Calculated properties

| Compound | Case | Functional | Remark | pre-modification mean ICOHP of the back bonds to O that survive, at surface La that becomes bonded to 1 added Br [eV] | Mean ICOHP of the intact La–O back bonds after modification, for surface La bonded to 1 added Br [eV] |
|---|---|---|---|---|---|
| hexagonal La2O3(0001) with 1.7 HBr nm⁻² adsorbed on the initially clean surface | cell area 1.20 nm² | r²SCAN+rVV10 | from a provisional projection | -3.24 | -3.02 |